Computed values

## rhombohedral LaAlO₃, Sr_La-Sr_La pair, most favourable atomic arrangement for each defect charge
hybrid DFT (HSE06) results
remark: rough, as the host's stress is far from linear; the pair may not be bound; depends on the cell's size; not checked against measurements
pressure coefficient of the transition level's height above the valence band (0/-2): -14 meV/GPa
pressure coefficient of the transition level's depth below the conduction band (0/-2): 5 meV/GPa